[DFT (r2SCAN)] Fe3Co2B3 (space group I-42m), dilute Cu solute: E_sol(Cu) = 0.47 eV, ΔH_sol(Cu) at saturation = 0.47 eV, Cu-induced volume change per dopant atom = -0.3 Å3, excess of the dissolution enthalpy at saturation over its element-referenced value = 0.00 eV
[DFT (r2SCAN)] Lu1 N2 Ti2 (space group No. 71), dilute Cu solute: E_sol(Cu) = 2.92 eV, ΔH_sol(Cu) at saturation = 3.08 eV, Cu-induced volume change per dopant atom = -0.5 Å3, excess of the dissolution enthalpy at saturation over its element-referenced value = 0.15 eV